formula  symmetry  case  experimental value  functional  remark  result
Cs$_2$PtH$_6$  Fm$\bar{3}$m  $\mathrm{Fe_{Pt}}$ center, 1 in every 4 substituted  -  DFT-PBE  -  total magnetic moment per cell 1.999 Bohr magnetons; largest atomic spin magnetic moment 2.115 Bohr magnetons
MgGeAsP  I2$_1$2$_1$2$_1$  -  -  DFT-PBE  -  ρ 3.507 g/cm³; average nearest-neighbor distance 2.444 angstrom; unit cell dimension a 5.858 angstrom; unit-cell parameter b 5.950 angstrom; c lattice constant 11.02 angstrom; avg. distance from P to its 4 NNs 2.470 angstrom
ordered GaP$_{0.5}$As$_{0.5}$  R3m  $\mathrm{C_{As}}$ center (site 1 of 2), 1 in every 8 substituted  -  MACE-MPA-0 (machine-learned potential)  -  substitution energy 2.34 eV
NaSrAs  P$\bar{6}$2m  $\mathrm{Se_{As}}$ center (next to 6 Na and 3 Sr), 1 in every 9 substituted  -  DFT-PBEsol  doubtful  total magnetic moment per cell 0.362 Bohr magnetons; largest atomic spin magnetic moment 0.008 Bohr magnetons
B1 magnesium sulfide  -  (001) slab, 7.8 Å slab  -  MACE-MPA-0+D3(BJ) (machine-learned potential)  -  specific surface energy 0.72 J m⁻²
chalcopyrite copper indium diselenide  I$\bar{4}$2d  (110) slab, 6.1 Å slab  -  DFT-r2SCAN  -  average nearest-neighbor distance 2.413 angstrom; distance between the top and bottom atomic planes of the slab 4.536 angstrom; closest atom–atom distance 2.336 angstrom
Hf$_2$ZrTi$_2$S$_{10}$  C2  -  -  PBE+D3(BJ)  -  V/N 20.2 Å3/atom
AlN (aluminum nitride)  F$\bar{4}$3m  (110) slab, 10.8 Å slab  -  RPBE  -  specific surface energy 2.27 J m⁻²
Mo (molybdenum)  -  film with its surfaces parallel to the (111) planes, thickness ≈ 8 Å, W substituted for the outermost Mo  -  vdW-DF2  -  E$_{vac}$ − E$_F$ 3.94 eV
brucite-type H$_2$NiO$_2$  -  neutral $\mathrm{V_{H}}$ center, +0.75% biaxial strain in the (0001) plane, 45-atom supercell  -  rev-vdW-DF2  -  total magnetic moment per cell 17 Bohr magnetons; largest atomic spin magnetic moment 1.565 Bohr magnetons
Be2Pb2AsP3  R3m  -  -  PET-OMAD-S (machine-learned potential)  doubtful: the cell and its end members may not have kept one structure  formation energy referenced to the R3m phases of BePbAs$_2$ and BePbP$_2$ 9.168 meV/atom
Mn$_2$Co  Fmmm  (001) slab, 12.0 Å slab  -  MACE-MPA-0 (machine-learned potential)  -  specific surface energy 2.93 J m⁻²
ordered PdTe$_{1.25}$Se$_{0.75}$  R3  -  -  PET-OMAD-S (machine-learned potential)  -  Hill shear modulus 23.94 GPa; polycrystalline Young's modulus (Hill) 65.58 GPa; maximum zone-centre phonon frequency ω$_{max}$ of the modelled cell 189.4 cm^-1; formation energy referenced to the Pa$\bar{3}$ phases of PdTe$_2$ and PdSe$_2$ 5.163 meV/atom; polycrystalline Poisson's ratio ν (Hill average) 0.369; isotropic aggregate V$_P$ 3.769 km s⁻¹
body-centered cubic niobium  -  (111) slab, 5.6 Å slab  Nb (Im-3m): mean surface energy 2.1 J/m² (high temperature, near melting point)  EAM (force field)  -  specific surface energy 2.46 J m⁻²
Cu$_2$Cd$_3$Sn$_3$O$_8$  C2  $\mathrm{Al_{Sn}}$ center (site 2 of 2), 1 in every 6 substituted  -  PBE+D3(BJ)  doubtful: it includes the strain energy of another functional's geometry  substitution energy -2.54 eV
VNb$_2$CN$_2$  P$\bar{6}$m2  $\mathrm{Mo_{V}}$ center, 1 in every 4 substituted  -  DFT-r2SCAN  -  DOS within ~0.4 eV of E$_F$ 0.311 states/eV per atom
PbGeBi$_2$Te$_5$  P1  -  -  DFT-PBEsol  -  ρ 7.470 g/cm³; average nearest-neighbor distance 2.950 angstrom; unit cell dimension a 7.545 angstrom; unit-cell parameter b 7.625 angstrom; c lattice constant 11.59 angstrom; avg. distance from Pb to its 6 NNs 3.181 angstrom
ScInN2  R-3m  (11-20) surface, 6.6 Å film  -  HSEsol  -  ionization potential (IP) 5.02 eV
BaSnF₆  R3̄, no. 148  indium on the tin site, 1/4 substitution  -  PBE+D3  -  total magnetic moment per cell 1 Bohr magnetons; largest atomic spin magnetic moment 0.107 Bohr magnetons
NbWSi$_4$  Cmmm  (100) slab, 9.1 Å slab  -  DFT-PBEsol  -  specific surface energy 2.40 J m⁻²
Al$_6$As$_2$PSb$_3$  P31m  -  -  DFT-PBE  -  V/N 26.2 Å3/atom
CuPt-ordered InAlP2  R3m  (11-20) surface, 4.0 Å film  -  DFT-PBE  -  average nearest-neighbor distance 2.365 angstrom; distance between the top and bottom atomic planes of the slab 2.656 angstrom; closest atom–atom distance 2.307 angstrom
orthorhombic germanium selenide  -  -  formation enthalpy -50.3 kJ/mol (298.15 K, fluorine combustion calorimetry)  PET-OMAD-S (machine-learned potential)  doubtful: it includes the strain energy of another functional's geometry  formation energy -0.23 eV/atom
KBrF$_6$ (potassium hexafluorobromate)  R$\bar{3}$  (11$\bar{2}$0) slab, 3.8 Å slab  -  HSE06@PBE  -  calculated energy gap 5.14 eV